## low-cristobalite SiO2(101) with 4.9 NH2 per square nanometre, etch step (*O)3SiF + H2O(g) → (*O)2SiF(OH) + *OH (H2O breaking the Si-O back bond), 1.63 nm² cell
r²SCAN+rVV10 results
remark: the surface is metastable, as it has a lower form
Si-O distance at the transition state (a bond that the reaction forms): 1.77 Å
O-H distance at the transition state (a bond that the reaction forms): 1.28 Å
scissile O–H bond length in the transition structure: 1.15 Å
scissile Si–O bond length in the transition structure: 2.02 Å
lower bound on the magnitude of the TS imaginary frequency: 778 cm⁻¹